[HSE03+SOC] (11-20) C1 F2 Y2 surface (P-3m1, no. 164), film thickness 10.9 Å (remark: doubtful: it includes the strain energy of another functional's geometry): surface energy = 1.52 J/m²
[r2SCAN meta-GGA] (11-20) Be1 S2 Se2 Zn3 surface (R3m, no. 160), film thickness 9.5 Å: ionization potential = 6.17 eV
[r2SCAN meta-GGA] Hf1 O3 Sr1 (Cmcm, no. 63), Ir_Sr (4-fold site), substituted fraction x = 1/8: net spin moment of the cell = 3 μB
[DFT (PBEsol)] Sr2AlNbO6 (Fm-3m), Y substituting for Nb, 1 in 4 (remark: doubtful: the moment doesn't fit the electron count, so bands are partly filled on this k-mesh): net spin moment of the cell = 1.333 μB, largest spin moment on one atom = 0.099 μB
[DFT (PBEsol)] Ag2 As1 S4 Zn1 (I-4, no. 82): density of states within about 0.4 eV of the Fermi level = 0.303 states/eV per atom
[r2SCAN+SOC] HfTa5Mo4 (P4/mmm) (remark: doubtful: it includes the strain energy of another functional's geometry): formation energy = -0.13 eV per atom
[PET-OMat-S (machine-learned potential)] C2 V3 (R-3c, no. 167): elastic constant C44 = 143.0 GPa, Poisson's ratio (Hill average) = 0.282, longitudinal speed of sound in a polycrystal = 8.568 km/s, transverse speed of sound in a polycrystal = 4.723 km/s, elastic Debye temperature = 720.2 K
[DFT-LDA] VNi5In (P4/mmm), neutral Ni vacancy (12-fold site), 28-atom cell: density of states within about 0.4 eV of the Fermi level = 0.730 states/eV per atom
[r2SCAN+rVV10] Al1 Sn3 Zr5 (P63/mcm, no. 193), Sn_i[0], 36-atom supercell, referenced to the pure elements (remark: doubtful: it includes the strain energy of another functional's geometry): formation energy = 3.58 eV
[Stillinger-Weber (force field)] Cd9Se3Te5S (P3), far pair: interaction energy of the pair (negative for attraction) = -0.022 eV
[HSE06 hybrid DFT] (010) Cu5 Sb1 surface (C2/m, no. 12), film thickness 7.5 Å (remark: doubtful: it includes the strain energy of another functional's geometry): surface energy = 0.90 J/m²
[N12-SX] (010) Mg2 Nb2 O7 surface (C2/m, no. 12), film thickness 4.4 Å: ionization potential = 7.58 eV
[r2SCAN+D4] ordered In0.25Al0.75Te (P63mc, no. 186), As_Te (site 1 of 4), substituted fraction x = 1/24 (remark: doubtful: the moment doesn't fit the electron count, so bands are partly filled on this k-mesh): net spin moment of the cell = 0.556 μB, largest spin moment on one atom = 0.082 μB
[DFT-LDA] Mo3 Nb1 Se6 Te2 (P3m1, no. 156): density of states within about 0.4 eV of the Fermi level = 0.260 states/eV per atom
[r2SCAN meta-GGA] (100) Au1 In1 Ni2 surface (I-4m2, no. 119), film thickness 5.7 Å: mean distance to the nearest neighbour = 2.609 Å, distance between the film's outermost nuclei = 4.241 Å, shortest distance between two atoms = 2.561 Å
[PET-MAD-S 1.6 (machine-learned potential)] (11-20) Al2 Ga2 La1 Y1 surface (P-3m1, no. 164), film thickness 4.3 Å: surface energy = 1.34 J/m²